Q: What does r2SCAN give for Pt₄SrZn₈ (space group I4/mmm, No. 139)?
A: The calculated energy band gap is 0.00 eV.

Q: What does r2SCAN give for alpha-Li₂MnS₄Sn?
A: The splitting between the top valence band and the next same-spin band is 0.00 eV.

Q: What does r2SCAN give for Be₄KO₇Sb (space group P6₃mc, No. 186)?
A: The formation energy is -2.54 eV atom⁻¹.

Task: estimate the r2SCAN+U result for Co5SbO8 (space group C2/c).
Answer: average partial charge on cobalt by Bader partitioning 1.45 e, average partial charge on antimony by Bader partitioning 3.02 e and average partial charge on oxygen by Bader partitioning -1.28 e

Q: What does r2SCAN + spin-orbit coupling give for Al₂Se₆Zn₃ (space group R3, No. 146)?
A: The valence-band spin-splitting energy is 26 meV, the spin splitting of the conduction band is 0.00 meV and the conduction-band spin-splitting constant α is 0.08 eV Å.

Q: What does r2SCAN give for Ca₂Ga₄Pd₃Sn (space group P4̄m2, No. 115)?
A: The hyperbolic window width is 0.00 eV and the avg. Im ε_inter for λ from 800 to 2500 nm is 41.

Task: estimate the r2SCAN+U shifted to the HSE06 gap result for BaMn₂O₈P₂ (space group C2, No. 5).
Answer: direct absorption onset at α = 1 μm⁻¹ 5.94 eV, calculated absorption edge offset above Eg 1.35 eV, direct absorption onset at α = 10 μm⁻¹ 7.41 eV, direct-transition absorption coefficient α(589 nm) 0.00 per μm and ideal solar cell efficiency η (thickness L = 0.5 μm, direct absorption) 0.0 %

Q: What does r2SCAN+U give for F₆GaInNi (space group P312, No. 149)?
A: The magnitude of the In quadrupole coupling constant is 56.8 MHz, the highest nuclear quadrupole resonance frequency of indium is 9.47 MHz, the gallium electric field gradient (Vzz) is 1.04 ×10²¹ V/m², the ηQ(Ga) is 0.00, the magnitude of the Ga quadrupole coupling constant is 4.30 MHz and the highest nuclear quadrupole resonance frequency of gallium is 2.15 MHz.

Task: estimate the r2SCAN shifted to the HSE06 gap result for Sr6Nb2O11 (space group P1).
Answer: refractive index in the long-wavelength limit 1.93, electronic contribution to the dielectric constant 3.72, 589 nm refractive index 1.97, optical birefringence (λ → ∞) 0.019, refractive-index anisotropy at 589 nm 0.020 and Abbe number 34

Task: estimate the HSE06 result for AgIBr (space group P-1).
Answer: calculated minimum direct energy gap 1.77 eV, calculated band gap including spin-orbit coupling 1.57 eV and calculated Eg^dir (with SOC) 1.74 eV

Q: What does r2SCAN give for Ta4Nb (space group I4/m)?
A: The number of electrons in occupied 5d states per Ta atom is 4.0, the centroid of the occupied Ta 5d PDOS (EF = 0) is -1.70 eV, the number of electrons in occupied 4d states per Nb atom is 4.4 and the centroid of the occupied Nb 4d PDOS (EF = 0) is -1.68 eV.

Task: estimate the r2SCAN+rVV10 result for In2PoS2 (space group I41md).
Answer: effective mass of electrons 0.21 m_e

Task: estimate the r2SCAN result for Ba₂FO₃Sc (space group I4mm, No. 107).
Answer: in-plane (ab) hole effective mass 1.6 m_e

Task: estimate the r2SCAN result for Ca₂Ge₃Zn (space group Pmm2, No. 25).
Answer: closest Zn–Ge contact distance 2.40 Å, minimum Ge–Ge interatomic distance 2.44 Å and closest Ca–Ge contact distance 3.16 Å

Task: estimate the r2SCAN result for GeSeY (space group P4/nmm, No. 129).
Answer: CIELAB lightness L* 75, a* (CIELAB colour) 0.00, colour coordinate b* 26 and C*ab 26

Task: estimate the r2SCAN result for BaGe₃Zn (space group I4mm, No. 107).
Answer: volume 22.6 A^3/atom

Task: estimate the r2SCAN result for As₂MnRuSr (space group I4̄m2, No. 119).
Answer: average partial charge on strontium by Bader partitioning 1.42 e, average partial charge on manganese by Bader partitioning 0.75 e, average partial charge on ruthenium by Bader partitioning -0.32 e and average partial charge on arsenic by Bader partitioning -0.93 e

Q: What does r2SCAN give for B₂Bi₂CaO₇ (space group Pnma, No. 62)?
A: The r2SCAN gap without SOC is 3.77 eV.

Task: estimate the r2SCAN shifted to the HSE06 gap result for Cu₂F₉K₃Pd (space group P4/mmm, No. 123).
Answer: refractive index in the long-wavelength limit 1.68, electronic contribution to the dielectric constant 2.82, 589 nm refractive index 1.73, optical birefringence (λ → ∞) 0.036, refractive-index anisotropy at 589 nm 0.038 and Abbe number 17

Q: What does r2SCAN+rVV10 give for Br₂Mo₂S (space group Cmcm, No. 63)?
A: The valence-band density-of-states effective mass is 2.0 m_e, the effective density of states at the valence band edge at 300 K is 7.1e+19 cm⁻³ and the energy offset between the first and second valence bands is 0.46 eV.

Q: What does r2SCAN+U+rVV10 give for CrF₃In (space group C2/m, No. 12)?
A: The mean Cr spin magnetic moment including the spin polarization it induces is 4 μ_B.

Task: estimate the r2SCAN+rVV10 result for As₂BiSr₄ (space group I4̄2d, No. 122).
Answer: number of electrons in occupied 4p states per As atom 4.8 and centroid of the occupied As 4p PDOS (EF = 0) -1.00 eV

Task: estimate the r2SCAN result for AgDySb₂ (space group P4/nmm, No. 129) (remark: 4f levels left out).
Answer: calculated energy band gap 0.00 eV

Task: estimate the r2SCAN result for GaGeHf₂ (space group P2₁/m, No. 11).
Answer: modulus of rigidity (G) 81.5 GPa, Young's modulus E 204 GPa, Poisson's coefficient ν 0.25, theoretical density 11.4 g/cm3, bulk modulus −V(∂P/∂V) 138 GPa and universal anisotropy 0.92